Formula	Symmetry	Case	Functional	Result
YAgO3	Pbcm	-	r2SCAN meta-GGA	single-crystal elastic constant C11 174 GPa; single-crystal elastic constant C12 96.1 GPa; single-crystal elastic constant C13 85.7 GPa; single-crystal elastic constant C22 137 GPa; single-crystal elastic constant C23 64.7 GPa; single-crystal elastic constant C33 334 GPa
Sc8Ge3BiTe4	R-3m	-	r2SCAN meta-GGA	theoretical VBM–CBM gap 0.00 eV
MnSnF4	I4_1md	-	r2SCAN+U	m_e* (∥ ab) 2.2 m0; electron m* (∥ c) 1.7 m0
Cu6MnTaS8	P-4m2	-	HSE06 hybrid DFT	theoretical energy gap including spin-orbit interaction 1.13 eV
ZnNiP2O7	P-1	-	r2SCAN+U	average Bader charge of Zn 1.47 e; average Bader charge of Ni 1.43 e; average Bader charge of P 3.90 e; average Bader charge of O -1.53 e
FrY(BH4)4	I4_1/a	-	r2SCAN meta-GGA	valence-band separation E_v1 − E_v2 0.00 eV
C6H8Cl2N2Pd	P2/c	-	r2SCAN+rVV10 shifted to the HSE06 gap	zero-frequency electronic refractive index 1.81; clamped-ion dielectric permittivity ε(∞) 3.27; refractive index at a wavelength of 589 nm 1.85; long-wavelength Δn 0.251; Δn at 589 nm 0.274; Abbe number 29
Zr2Pd2GaSb	I-42d	-	r2SCAN meta-GGA	K/μ 2.25; longitudinal speed of sound 5.12 km/s; S-wave velocity V_S 2.70 km/s; mean acoustic wave velocity 3.02 km/s; Debye temperature (Θ_D) 329 K; minimum lattice thermal conductivity 0.78 W/m-K
MoH2Br8	C2/m	-	r2SCAN+rVV10	minimum H–Br interatomic distance 1.45 Å; minimum Mo–Br interatomic distance 2.45 Å
Na2Cu(SO4)2·2H2O	P21/c	-	r2SCAN meta-GGA	single-crystal elastic constant C11 67.5 GPa; single-crystal elastic constant C12 27.0 GPa; single-crystal elastic constant C13 28.1 GPa; single-crystal elastic constant C22 93.2 GPa; single-crystal elastic constant C23 27.2 GPa; single-crystal elastic constant C33 92.2 GPa
CaPdBi2	Cmcm	-	r2SCAN+rVV10	N_3d(E_F) of Ca in states/(eV·Ca atom) 0.28; N_4d(E_F) of Pd in states/(eV·Pd atom) 0.29; N_6s(E_F) of Bi in states/(eV·Bi atom) 0.053; N_6p(E_F) of Bi in states/(eV·Bi atom) 0.50
CrFe4Co	P4/mmm	-	r2SCAN meta-GGA	avg. Bader vol. (Cr) 11.2 Å³; avg. Bader vol. (Fe) 11.7 Å³; avg. Bader vol. (Co) 11.9 Å³
Sc3Ru3AsP2	P-62m	-	r2SCAN meta-GGA	intensity reflection coefficient at 450 nm 47 %; intensity reflection coefficient at 550 nm 45 %; intensity reflection coefficient at 633 nm 49 %; intensity reflection coefficient at 650 nm 49 %
ordered Cs0.5Rb0.5InCl4	I-4	-	r2SCAN+rVV10	avg. Bader vol. (Cs) 36.5 Å³; avg. Bader vol. (Rb) 28.0 Å³; avg. Bader vol. (In) 16.4 Å³; avg. Bader vol. (Cl) 35.1 Å³
SmTeI	Pmmn	-	r2SCAN+rVV10	average volume per atom 39.6 Å^3/atom
K4HBrCl2	P2/m	-	r2SCAN+rVV10	avg. Bader vol. (K) 22.6 Å³; avg. Bader vol. (H) 27.7 Å³; avg. Bader vol. (Br) 44.8 Å³; avg. Bader vol. (Cl) 39.6 Å³
Sr6CuRu2O12	C2/m	-	r2SCAN meta-GGA	minimum Ru–O interatomic distance 1.88 Å; minimum Cu–O interatomic distance 2.00 Å; minimum Sr–O interatomic distance 2.42 Å
NaTl2AgI4	P2/m	-	r2SCAN+rVV10	minimum Ag–I interatomic distance 3.09 Å; minimum Na–I interatomic distance 3.16 Å; minimum Tl–I interatomic distance 3.43 Å
KFeIrP2	I-4m2	recoil-free γ-ray resonance absorption by iridium-193	r2SCAN meta-GGA	iridium isomer shift referenced to metallic iridium 0.31 mm/s
La2HgO2S2	P4_2/nmc	-	r2SCAN shifted to the HSE06 gap	theoretical energy difference ΔE (absorption onset minus band gap) 0.04 eV; photon energy hν at the 10 per micron onset of direct absorption 3.34 eV; absorption coefficient at 589 nm from direct transitions 0.00 per μm; η_max of an ideal 0.5 μm thick solar cell (direct transitions only) 8.8 %
CdZnAsI	R3m	-	r2SCAN+rVV10	energy above the ground-state hull 49 meV/atom; E_coh 2.22 eV/atom; density ρ 5.47 g/cm^3; energy of formation including the spin-orbit interaction -0.329 eV/atom
ScHTe	P-6m2	-	r2SCAN shifted to the HSE06 gap	theoretical energy difference ΔE (absorption onset minus band gap) 0.05 eV; photon energy hν at the 10 per micron onset of direct absorption 2.03 eV; absorption coefficient at 589 nm from direct transitions 14 per μm; η_max of an ideal 0.5 μm thick solar cell (direct transitions only) 31.3 %
In2F3	P-1	-	r2SCAN meta-GGA	average Bader charge of In 1.19 e; average Bader charge of F -0.79 e
BaScAu2Sb2	P-3m1	-	r2SCAN+rVV10	principal EFG component V_zz at the Ba site -1.74 ×10²¹ V/m²; electric field gradient asymmetry η at the barium nucleus 0.00; modulus of the barium nuclear quadrupole coupling e²Qq/h 9.91 MHz; highest pure quadrupole resonance frequency of barium 4.96 MHz; principal EFG component V_zz at the Sc site 1.26 ×10²¹ V/m²; electric field gradient asymmetry η at the scandium nucleus 0.00
lithium nitride hydride	I4_1/a	-	r2SCAN meta-GGA	hole effective mass in the ab plane 3.9 m0; hole effective mass along [001] 2.2 m0
RbPdInCl6	P312	-	r2SCAN+rVV10	theoretical VBM–CBM gap 1.55 eV
Sr3Mg2Au3In	Amm2	-	r2SCAN meta-GGA	intensity reflection coefficient at 450 nm 58 %; intensity reflection coefficient at 550 nm 61 %; intensity reflection coefficient at 633 nm 62 %; intensity reflection coefficient at 650 nm 61 %
LaPd4Au2	I4/mmm	-	r2SCAN meta-GGA	bare intraband plasma frequency ħω_p 3.98 eV; lowest bare plasma energy over all polarisations 3.76 eV; energy of the lowest plasmon mode 23.11 eV; negative of the ratio of the real to the imaginary part of the permittivity at 633 nm 0.10; solar absorptivity of the opaque material 42 %; light transmittance τ_v of a 10 nm layer 27 %
YbO(OH)	Pnma	-	r2SCAN meta-GGA	Yb spin moment magnitude (with SOC) 0.86 μ_B; total m_s (with SOC) 0.92 μB per formula unit
Fe2O(BO3)	Pmc2_1	-	r2SCAN+U	average Bader charge of Fe 1.73 e; average Bader charge of B 2.41 e; average Bader charge of O -1.47 e
Ni3Sn5Sb	P2/m	-	r2SCAN meta-GGA	formation energy per atom -0.09 eV/atom
Cs2RbCrO4	C2	-	r2SCAN+U shifted to the HSE06 gap	zero-frequency electronic refractive index 1.73; clamped-ion dielectric permittivity ε(∞) 3.01; refractive index at a wavelength of 589 nm 1.78; long-wavelength Δn 0.018; Δn at 589 nm 0.021; photon energy hν at the 1 per micron onset of direct absorption 2.51 eV